Simulation summary

magnesia (Fm-3m, cubic), under (111)[-1-12] shear, all other stress components relaxed by r2SCAN (remark: this method missed its lab check; in r2SCAN an instability sets in before the peak) -> ideal shear strength τ_max (first peak of true stress vs. strain) 17.1 GPa, ratio of ideal shear strength to shear modulus 0.138
ruthenium metal (P6_3/mmc, hexagonal), shear plane (0001), shear direction [1-100], constant isotropic confining pressure 4 GPa, all other stresses relaxed, stress and strain zeroed after pressurization by PBEsol (remark: not checked against measurements) -> ideal shear strength τ_max (first peak of true stress vs. strain) 19.2 GPa, engineering shear strain at peak shear stress 12.2 %
NbN (Fm-3m), in shear on (110) along [1-10], other stresses relaxed by r2SCAN (remark: this method missed its lab check; in r2SCAN the structure is unstable, or nearly so, even before it's strained; earlier instabilities weren't tested) -> ideal shear strength τ_max (first peak of true stress vs. strain) 25.7 GPa, ratio of ideal shear strength to shear modulus 0.092
titanium mononitride (Fm-3m, cubic), under (110)[001] shear, all other stress components relaxed by PBEsol (remark: the same calculation in r2SCAN missed its lab check; in r2SCAN an instability sets in before the peak) -> ideal shear strength τ_max (first peak of true stress vs. strain) 61.1 GPa
gallium(III) nitride (P6_3mc, hexagonal), hexagonal wurtzite, shear plane (10-11), shear direction [-12-10], cell otherwise free to deform by PBEsol (remark: the same calculation in r2SCAN missed its lab check) -> ideal shear strength τ_max (first peak of true stress vs. strain) 22.3 GPa
zirconium diboride (P6/mmm, hexagonal), AlB2-type, (0001)[1-100] shear, other stress components relaxed by RPBE (remark: the same calculation in r2SCAN missed its lab check; in r2SCAN an instability sets in before the peak) -> ideal shear strength τ_max (first peak of true stress vs. strain) 39.2 GPa
lanthanum(III) oxide (P-3m1, trigonal), A-type structure, in shear on (11-20) along [0001], other stresses relaxed by HSE06 on r2SCAN geometries (remark: the same calculation in r2SCAN missed its lab check; the indices depend on the axes' setting, which may be turned 180° about c from the usual one) -> ideal shear strength τ_max (estimated at the strain where the r2SCAN stress peaks) 6.50 GPa
iridium (Fm-3m, cubic), (111)[11-2] shear superimposed on a constant hydrostatic tensile stress of 2 GPa, other stress components relaxed, stress and strain relative to the hydrostatic state by RPBE (remark: not checked against measurements; in r2SCAN an instability sets in before the peak) -> ideal shear strength τ_max (first peak of true stress vs. strain) 17.4 GPa, engineering shear strain at peak shear stress 15 %
germanium (Fd-3m, cubic), shear plane (111), shear direction [11-2], constant isotropic confining pressure 4 GPa, all other stresses relaxed, stress and strain zeroed after pressurization by r2SCAN (remark: not checked against measurements) -> ideal shear strength τ_max (first peak of true stress vs. strain) 6.01 GPa, engineering shear strain at peak shear stress 24.5 %